* GaN, substitutional Cu impurity at the Ga site, charge 0, spin 1, about Cs symmetry, nucleus: Ga with 4 N at 1.94 to 1.95 Å, 3.23 Å from the atom with the most spin, mean of 2 alike: HSE06 (remark: the isotropic part lacks core polarization) A_iso(⁶⁹Ga) -25.0 MHz, Ga-69 dipolar hyperfine constant A_dip (A∥ = A_iso + 2A_dip) -0.61 MHz